Computed values

With r2SCAN meta-GGA, we obtain for an O atom (bonded to 1 In, 1 Ga and 1 Zn; 2.14 Å from the defect) at interstitial H (charge +1; as a hydroxyl; nearest metals In at 2.8 Å, Zn at 2.9 Å, In at 3.0 Å, Zn at 3.0 Å and In at 3.1 Å) in amorphous InGaZnO4 with a low mass density of 5.24 g cm⁻³ (remark: such values missed their lab check; a learned potential made the glass; includes a lasting rearrangement of the glass) a ¹⁷O NMR quadrupolar coupling parameter C_Q of 4.82 MHz and a quadrupolar asymmetry of 0.67.